DFT results

crystal	case	theory	remark	result
bare W-terminated (0001) WC	reaction MoF6 → MoF4* + F* + F* (in which further bonds part too), 0.88 nm² cell	optB88-vdW//r2SCAN+rVV10	not checked against measurements; other bonds change too	reaction energy before product desorption, relative to the separated reactants, with the surface annealed -5.05 eV
Ge(100)-(2×1):H with one H per dimer atom	reaction Ge-H* + Si2H6 → Ge-SiH2(SiH3)* + H2, 1.28 nm² cell	HSE06-D3(BJ)//r2SCAN+rVV10	not checked against measurements; other bonds change too	final-state energy with products adsorbed, relative to reactants at infinite separation -0.65 eV; ΔE_r for non-interacting reactants going to non-interacting products -0.59 eV; ΔE_des (gaseous product) 0.07 eV